DFT results

Mg2Cd2TeS3 (Cm, No. 8) by r2SCAN → average high-frequency dielectric constant 5.017, mean long-wavelength refractive index 2.240
Ag4I3Cl (Pm-3m) by HLE16 → average high-frequency dielectric constant 4.413, mean long-wavelength refractive index 2.101, refractive index difference n_e − n_o 0.000